Task: estimate the PBEsol result for a Ba4Bi2O(1 0 0) slab (I4mm, #107) (10.4 Å thick).
Answer: electron affinity (EA) 1.9 eV